Within LAK on r2SCAN geometries, an In atom (neighbours O at 2.10, 2.15, 2.15, 2.15, 2.21 and 2.52 Å; nearest metal Zn at 2.92 Å; 3.08 Å from the defect) at interstitial H (charge 0; as H on metal; nearest metals Zn at 1.8 Å, Zn at 2.1 Å, In at 2.6 Å, Zn at 2.8 Å and In at 3.1 Å) in amorphous InGaZnO4 (cooled at 3 K/ps) (remark: a learned potential made the glass; the structure isn't a minimum in HSE06; the isotropic part lacks core polarization; this form is never the stable one in HSE06) is found to have an isotropic part of the ¹¹⁵In hyperfine tensor of -22.8 MHz, a weakest principal hyperfine coupling to the indium-115 nucleus of -22.1 MHz, an intermediate-magnitude principal value of the ¹¹⁵In hyperfine tensor of -22.5 MHz and an A_max(¹¹⁵In) (hyperfine principal value of largest magnitude) of -23.7 MHz.

Within HSE06 on r2SCAN geometries, an In atom (neighbours O at 2.09, 2.13, 2.19, 2.28, 2.36 and 2.38 Å; nearest metal In at 3.10 Å; 4.92 Å from the defect) at an O vacancy (charge +1; the missing O was bonded to 1 In and 2 Ga; nearest metals Ga at 1.7 Å, In at 2.1 Å, Ga at 2.1 Å, Ga at 3.2 Å and In at 3.2 Å) in amorphous indium-gallium oxide (3:1 In:Ga) (remark: not checked against measurements; a learned potential made the glass; this method's Ga and In couplings were 30 to 70% too small in two measured radicals; the isotropic part lacks core polarization; this form is never the stable one in HSE06) is found to have an isotropic part of the ¹¹⁵In hyperfine tensor of 84.0 MHz, a weakest principal hyperfine coupling to the indium-115 nucleus of 82.0 MHz, an intermediate-magnitude principal value of the ¹¹⁵In hyperfine tensor of 82.0 MHz and an A_max(¹¹⁵In) (hyperfine principal value of largest magnitude) of 89.0 MHz.

Within HSE06 on r2SCAN geometries, an In atom (neighbours O at 2.09, 2.14, 2.17, 2.18, 2.29 and 2.29 Å; nearest metal Ga at 3.10 Å; 4.94 Å from the defect) at an O vacancy (charge +1; the missing O was bonded to 1 In, 1 Ga and 1 Zn; nearest metals Ga at 1.9 Å, Zn at 2.1 Å, Zn at 2.6 Å, In at 3.0 Å and Ga at 3.7 Å) in a-InGaZnO (In:Ga:Zn = 2:1:2) (remark: not checked against measurements; a learned potential made the glass; this method's Ga and In couplings were 30 to 70% too small in two measured radicals; the isotropic part lacks core polarization; this form is never the stable one in HSE06) is found to have an isotropic part of the ¹¹⁵In hyperfine tensor of 68.6 MHz, a weakest principal hyperfine coupling to the indium-115 nucleus of 65.5 MHz, an intermediate-magnitude principal value of the ¹¹⁵In hyperfine tensor of 65.8 MHz and an A_max(¹¹⁵In) (hyperfine principal value of largest magnitude) of 74.6 MHz.

An In atom (neighbours O at 2.07, 2.10, 2.11 and 2.33 Å; nearest metal In at 3.09 Å; 2.16 Å from the defect) at an O vacancy holding one H (charge 0; as H on metal; the missing O was bonded to 4 In; nearest metals In at 2.0 Å, In at 2.2 Å, In at 2.2 Å, In at 2.7 Å and Zn at 3.6 Å) in amorphous indium-zinc oxide (2:1 In:Zn) was studied in HSE06 on r2SCAN geometries (remark: not checked against measurements; a learned potential made the glass; it may ionize in a larger cell; this method's Ga and In couplings were 30 to 70% too small in two measured radicals; the isotropic part lacks core polarization; this form is never the stable one in HSE06), where its isotropic part of the ¹¹⁵In hyperfine tensor equals 1278 MHz, its weakest principal hyperfine coupling to the indium-115 nucleus equals 1234 MHz, its intermediate-magnitude principal value of the ¹¹⁵In hyperfine tensor equals 1235 MHz and its A_max(¹¹⁵In) (hyperfine principal value of largest magnitude) equals 1364 MHz.

Within HSE06 on r2SCAN geometries, an In atom (neighbours O at 2.08, 2.11, 2.11, 2.11 and 2.35 Å; nearest metal Ga at 3.17 Å; 2.85 Å from the defect) at an O vacancy holding two H (charge +1; as two H on metals; the missing O was bonded to 1 In and 3 Ga; nearest metals Ga at 2.1 Å, Ga at 2.3 Å, In at 2.3 Å, Ga at 2.9 Å and In at 3.6 Å) in amorphous indium-gallium oxide (1:5 In:Ga) (remark: a learned potential made the glass; the structure isn't a minimum in HSE06; this method's Ga and In couplings were 30 to 70% too small in two measured radicals; the isotropic part lacks core polarization; this form is never the stable one in HSE06) is found to have an isotropic part of the ¹¹⁵In hyperfine tensor of -47.5 MHz, a weakest principal hyperfine coupling to the indium-115 nucleus of -46.5 MHz, an intermediate-magnitude principal value of the ¹¹⁵In hyperfine tensor of -47.0 MHz and an A_max(¹¹⁵In) (hyperfine principal value of largest magnitude) of -49.0 MHz.

An In atom (neighbours O at 2.08, 2.21, 2.25, 2.27 and 2.30 Å; nearest metal Ga at 2.76 Å; 2.13 Å from the defect) with the most spin in its sphere at an O vacancy (charge +1; the missing O was bonded to 1 In, 2 Ga and 1 Zn; nearest metals In at 2.1 Å, Ga at 2.4 Å, Zn at 2.6 Å, Ga at 2.8 Å and Zn at 3.2 Å) in a-InGaZnO (In:Ga:Zn = 1:4:1) was studied in HSE06 on r2SCAN geometries (remark: not checked against measurements; a learned potential made the glass; this method's Ga and In couplings were 30 to 70% too small in two measured radicals; the isotropic part lacks core polarization; this form is never the stable one in HSE06), where its isotropic part of the ¹¹⁵In hyperfine tensor equals 3937 MHz, its weakest principal hyperfine coupling to the indium-115 nucleus equals 3842 MHz, its intermediate-magnitude principal value of the ¹¹⁵In hyperfine tensor equals 3847 MHz and its A_max(¹¹⁵In) (hyperfine principal value of largest magnitude) equals 4121 MHz.

An In atom (neighbours O at 2.06, 2.07, 2.12, 2.12 and 2.40 Å; nearest metal Ga at 3.17 Å; 3.98 Å from the defect) at an O vacancy holding one H (charge 0; as H on metal; the missing O was bonded to 3 In and 1 Ga; nearest metals Ga at 1.6 Å, In at 2.3 Å, In at 2.5 Å, In at 3.6 Å and Ga at 3.8 Å) in a-InGaZnO (In:Ga:Zn = 3:1:1) was studied in LAK on r2SCAN geometries (remark: not checked against measurements; a learned potential made the glass; it may ionize in a larger cell; the isotropic part lacks core polarization; this form is never the stable one in HSE06), where its isotropic part of the ¹¹⁵In hyperfine tensor equals 114 MHz, its weakest principal hyperfine coupling to the indium-115 nucleus equals 111 MHz, its intermediate-magnitude principal value of the ¹¹⁵In hyperfine tensor equals 111 MHz and its A_max(¹¹⁵In) (hyperfine principal value of largest magnitude) equals 121 MHz.

An In atom (neighbours O at 2.04, 2.10, 2.13, 2.15 and 2.28 Å; nearest metal Zn at 2.91 Å; 2.52 Å from the defect) at interstitial H (charge 0; as H on metal; nearest metals Zn at 1.7 Å, In at 2.5 Å, Zn at 3.1 Å, In at 3.1 Å and In at 3.3 Å) in amorphous In-Ga-Zn oxide (In:Ga:Zn = 5:1:6) was studied in LAK on r2SCAN geometries (remark: a learned potential made the glass; the structure isn't a minimum in HSE06; the isotropic part lacks core polarization; this form is never the stable one in HSE06), where its isotropic part of the ¹¹⁵In hyperfine tensor equals -100 MHz, its weakest principal hyperfine coupling to the indium-115 nucleus equals -88.0 MHz, its intermediate-magnitude principal value of the ¹¹⁵In hyperfine tensor equals -105 MHz and its A_max(¹¹⁵In) (hyperfine principal value of largest magnitude) equals -107 MHz.

An In atom (neighbours O at 2.04, 2.09, 2.11, 2.15 and 2.32 Å; nearest metal Zn at 3.16 Å; 5.11 Å from the defect) at an O vacancy (charge +1; the missing O was bonded to 3 In and 1 Zn; nearest metals Zn at 1.7 Å, In at 2.1 Å, In at 2.4 Å, In at 2.7 Å and In at 3.4 Å) in a-InGaZnO (In:Ga:Zn = 3:1:2) was studied in LAK on r2SCAN geometries (remark: not checked against measurements; a learned potential made the glass; it may ionize in a larger cell; the isotropic part lacks core polarization; this form is never the stable one in HSE06), where its isotropic part of the ¹¹⁵In hyperfine tensor equals 88.0 MHz, its weakest principal hyperfine coupling to the indium-115 nucleus equals 86.0 MHz, its intermediate-magnitude principal value of the ¹¹⁵In hyperfine tensor equals 87.0 MHz and its A_max(¹¹⁵In) (hyperfine principal value of largest magnitude) equals 90.0 MHz.

Within HSE06 on r2SCAN geometries, an In atom (neighbours O at 2.05, 2.05, 2.15, 2.16 and 2.29 Å; nearest metal Zn at 2.98 Å; 5.14 Å from the defect) at an O vacancy (charge +1; the missing O was bonded to 2 In and 1 Ga; nearest metals Ga at 1.8 Å, In at 2.1 Å, In at 2.4 Å, In at 2.8 Å and Ga at 3.4 Å) in a-InGaZnO (In:Ga:Zn = 2:1:1) (remark: not checked against measurements; a learned potential made the glass; this method's Ga and In couplings were 30 to 70% too small in two measured radicals; the isotropic part lacks core polarization; this form is never the stable one in HSE06) is found to have an isotropic part of the ¹¹⁵In hyperfine tensor of 67.5 MHz, a weakest principal hyperfine coupling to the indium-115 nucleus of 65.2 MHz, an intermediate-magnitude principal value of the ¹¹⁵In hyperfine tensor of 65.3 MHz and an A_max(¹¹⁵In) (hyperfine principal value of largest magnitude) of 72.0 MHz.

An In atom (neighbours O at 2.09, 2.19, 2.21, 2.26, 2.32 and 2.34 Å; nearest metal Zn at 3.00 Å; 5.55 Å from the defect) at an O vacancy (charge +1; the missing O was bonded to 1 In, 1 Ga and 1 Zn; nearest metals In at 2.1 Å, Ga at 2.2 Å, Zn at 2.4 Å, Zn at 3.2 Å and Ga at 3.2 Å) in a-InGaZnO (In:Ga:Zn = 1:3:6) was studied in DFT-r2SCAN (remark: not checked against measurements; a learned potential made the glass; it may ionize in a larger cell; this method's Ga and In couplings were 30 to 70% too small in two measured radicals; the isotropic part lacks core polarization; this form is never the stable one in HSE06), where its isotropic part of the ¹¹⁵In hyperfine tensor equals 221 MHz, its weakest principal hyperfine coupling to the indium-115 nucleus equals 217 MHz, its intermediate-magnitude principal value of the ¹¹⁵In hyperfine tensor equals 217 MHz and its A_max(¹¹⁵In) (hyperfine principal value of largest magnitude) equals 228 MHz.

An In atom (neighbours O at 2.07, 2.09, 2.09, 2.17 and 2.42 Å; nearest metal Zn at 2.88 Å; 4.97 Å from the defect) at an O vacancy (charge +1; the missing O was bonded to 1 In and 3 Zn; nearest metals In at 1.8 Å, Zn at 1.9 Å, Zn at 2.2 Å, Zn at 2.6 Å and Zn at 3.3 Å) in amorphous indium-zinc oxide (1:1 In:Zn) was studied in LAK on r2SCAN geometries (remark: not checked against measurements; a learned potential made the glass; it may ionize in a larger cell; the isotropic part lacks core polarization; this form is never the stable one in HSE06), where its isotropic part of the ¹¹⁵In hyperfine tensor equals 63.5 MHz, its weakest principal hyperfine coupling to the indium-115 nucleus equals 61.4 MHz, its intermediate-magnitude principal value of the ¹¹⁵In hyperfine tensor equals 61.6 MHz and its A_max(¹¹⁵In) (hyperfine principal value of largest magnitude) equals 67.5 MHz.